DFT results

ScF3(100) surface at its five-coordinated site, reaction Sc* + F* + Sn(acac)2(g) → Sc(acac)* + SnF(acac)(g) at a top Sc atom (originally bonded to 5 F), 1.62 nm² cell by ωB97M-V//r2SCAN+rVV10 (remark: not checked against measurements) → ligand uptake energy (negative = exothermic) -1.14 eV
InF3(01-12), reaction InI* + F* + SiI4(g) → InI2* + SiFI3(g) at a top In atom (originally bonded to 6 F), 1.17 nm² cell by ωB97M-V//r2SCAN+rVV10 (remark: not checked against measurements; a state may be metastable) → ligand uptake energy (negative = exothermic) -0.59 eV
GaF3(01-12) surface at its five-coordinated site, reaction Ga(Me2amd)* + F* + H(Me2amd)(g) → Ga(Me2amd)2* + HF(g) (Me2amd = N,N'-dimethylacetamidinate) at a top Ga atom (originally bonded to 5 F), 2.01 nm² cell by RPBE//r2SCAN+rVV10 (remark: not checked against measurements; a state may be metastable) → ligand uptake energy (negative = exothermic) 1.88 eV
non-crystalline HfF4, reaction Hf* + F* + SiBr4(g) → HfBr* + SiFBr3(g) at a top Hf atom (originally bonded to 6 F), 1.39 nm² cell by ωB97M-V//r2SCAN+rVV10 (remark: not checked against measurements; one site of one small amorphous model) → ligand uptake energy (negative = exothermic) -0.37 eV
F-covered amorphous Al2O3 (7.2 F atoms/nm²), reaction AlI2* + F* + SiI4(g) → AlI3* + SiFI3(g) at a top Al atom (originally bonded to 2 O and 2 F), 1.11 nm² cell by RPBE//r2SCAN+rVV10 (remark: not checked against measurements; a state may be metastable; one patch of a glass that a learned potential made; the surface is metastable, as it has a lower form) → ligand uptake energy (negative = exothermic) 0.82 eV
non-crystalline AlF3, reaction Al* + F* + Sn(acac)2(g) → Al(acac)* + SnF(acac)(g) at a top Al atom (originally bonded to 5 F), 1.39 nm² cell by ωB97M-V//r2SCAN+rVV10 (remark: not checked against measurements; one site of one small amorphous model) → ligand uptake energy (negative = exothermic) -0.72 eV
HfF4(100) with an extra HfF4 formula unit, reaction Hf(CH3)2* + F* + CH4(g) → Hf(CH3)3* + HF(g) at the added Hf atom (originally bonded to 6 F), 1.52 nm² cell by ωB97M-V//r2SCAN+rVV10 (remark: not checked against measurements) → ligand uptake energy (negative = exothermic) 2.77 eV
MgCl2(10-14), reaction Mg* + DME(g) → Mg(DME)* (DME = 1,2-dimethoxyethane) at a top Mg atom (originally bonded to 5 Cl), 1.56 nm² cell by ωB97M-V//r2SCAN+rVV10 (remark: not checked against measurements) → ligand uptake energy (negative = exothermic) -1.45 eV
chlorinated m-HfO2(-111), Cl areal density 9.2 × 10¹⁴ cm⁻², reaction Hf* + Cl* + Hhfac(g) → Hf(hfac)* + HCl(g) at a top Hf atom (originally bonded to 4 O and 3 Cl), 1.31 nm² cell by rev-vdW-DF2//r2SCAN+rVV10 (remark: not checked against measurements; includes the strain of a crowded layer; may include a rearrangement of the surface) → ligand uptake energy (negative = exothermic) -1.01 eV
SrF2(111), reaction Sr* + F* + Al(CH3)3(g) → Sr(CH3)* + AlF(CH3)2(g) at a top Sr atom (originally bonded to 7 F), 1.29 nm² cell by r2SCAN+rVV10 (remark: not checked against measurements) → ligand uptake energy (negative = exothermic) 1.04 eV
fluorinated wurtzite ZnO(10-10), with 11.9 F per nm², reaction Zn* + F* + SiH4(g) → ZnH* + SiH3F(g) at a top Zn atom (originally bonded to 4 F and 1 O), 1.34 nm² cell by ωB97M-V//r2SCAN+rVV10 (remark: not checked against measurements; a state may be metastable; the surface is metastable, as it has a lower form) → ligand uptake energy (negative = exothermic) -0.08 eV
fluorinated β-Ga2O3 (010) surface with an F coverage of 11.6 nm⁻², reaction Ga(CH3CN)* + CH3CN(g) → Ga(CH3CN)2* at a top Ga atom (originally bonded to 3 F and 2 O), 1.37 nm² cell by RPBE//r2SCAN+rVV10 (remark: not checked against measurements; a state may be metastable; the surface is metastable, as it has a lower form) → ligand uptake energy (negative = exothermic) 0.70 eV
YF3(010), reaction YCl2* + F* + SiCl4(g) → YCl3* + SiFCl3(g) at a top Y atom (originally bonded to 8 F), 1.66 nm² cell by HSE06-D3(BJ)//r2SCAN+rVV10 (remark: not checked against measurements) → ligand uptake energy (negative = exothermic) -0.41 eV
Cu(111) with one atom added on the surface, reaction Cu(hfac)* + PMe3(g) → Cu(hfac)(PMe3)* at the added Cu atom (originally bonded to 3 Cu), 1.37 nm² cell by r2SCAN+rVV10 (remark: not checked against measurements; a state may be metastable) → ligand uptake energy (negative = exothermic) -1.75 eV
amorphous AlOF, reaction Al* + F* + Ga(NMe2)3(g) → Al(NMe2)* + GaF(NMe2)2(g) at a top Al atom (originally bonded to 4 F and 2 O), in a rebuilt form of the surface, 1.39 nm² cell by RPBE//r2SCAN+rVV10 (remark: not checked against measurements; one site of one small amorphous model) → ligand uptake energy (negative = exothermic) 0.45 eV
pristine bixbyite In2O3(111) surface, reaction In* + CH3COOH(g) → In(CH3COO)* + H* (on O) at a top In atom (originally bonded to 5 O), 1.78 nm² cell by ωB97M-V//r2SCAN+rVV10 (remark: not checked against measurements; a state may be metastable) → ligand uptake energy (negative = exothermic) -2.30 eV
β-ZrF4 (100) facet, reaction Zr* + TMEDA(g) → Zr(TMEDA)* (TMEDA = tetramethylethylenediamine) at a top Zr atom (originally bonded to 6 F), 1.54 nm² cell by rev-vdW-DF2//r2SCAN+rVV10 (remark: not checked against measurements) → ligand uptake energy (negative = exothermic) -1.67 eV
α-cristobalite SiO2(101) with 4.9 × 10¹⁴ F atoms per cm², reaction Si* + F* + Hdmae(g) → Si(dmae)* + HF(g) (dmae = 2-dimethylaminoethoxide) at a top Si atom (originally bonded to 3 O and 1 F), 1.63 nm² cell by r2SCAN+rVV10 (remark: not checked against measurements) → ligand uptake energy (negative = exothermic) -0.04 eV
F-covered monoclinic ZrO2(-111), 18.0 F atoms/nm², reaction Zr(C2H5)* + F* + Zn(C2H5)2(g) → Zr(C2H5)2* + ZnF(C2H5)(g) at a top Zr atom (originally bonded to already come out onto the surface, 6.4 Å from its site, and has 6 F), in a rebuilt form of the surface, 1.33 nm² cell by RPBE//r2SCAN+rVV10 (remark: not checked against measurements; includes a rearrangement of the surface; the surface has many rebuilt forms, and lower ones may exist; the surface is metastable, as it has a lower form) → ligand uptake energy (negative = exothermic) 0.38 eV
clean MgO(100) surface, reaction MgCl2(PMe3)* + PMe3(g) → MgCl2(PMe3)2* at a top Mg atom (originally bonded to 5 O), 1.41 nm² cell by rev-vdW-DF2//r2SCAN+rVV10 (remark: not checked against measurements; a state may be metastable) → ligand uptake energy (negative = exothermic) -0.47 eV
anatase TiO2(101) fluorinated to 10.3 F per nm², reaction TiCl2* + F* + SiCl4(g) → TiCl3* + SiFCl3(g) at a top Ti atom (originally bonded to 4 O and 2 F), 1.16 nm² cell by ωB97M-V//r2SCAN+rVV10 (remark: not checked against measurements; a state may be metastable) → ligand uptake energy (negative = exothermic) 1.01 eV
LaCl3(10-10), reaction La* + PMe3(g) → La(PMe3)* at a top La atom (originally bonded to 8 Cl), 1.96 nm² cell by RPBE//r2SCAN+rVV10 (remark: not checked against measurements) → ligand uptake energy (negative = exothermic) -0.40 eV
clean NiO(100) surface, reaction Ni* + Hacnac(g) → Ni(acnac)* + H* (on O) (acnac = 4-iminopent-2-en-2-olate) at a top Ni atom (originally bonded to 5 O), 1.38 nm² cell by RPBE//r2SCAN+rVV10 (remark: not checked against measurements) → ligand uptake energy (negative = exothermic) 0.37 eV
SnF4(001), reaction Sn(CH3)3* + F* + CH4(g) → Sn(CH3)4* + HF(g) at a top Sn atom (originally bonded to 6 F), 1.65 nm² cell by ωB97M-V//r2SCAN+rVV10 (remark: not checked against measurements; a state is an ion pair, not a neutral adsorbed molecule; a state may be metastable) → ligand uptake energy (negative = exothermic) 1.26 eV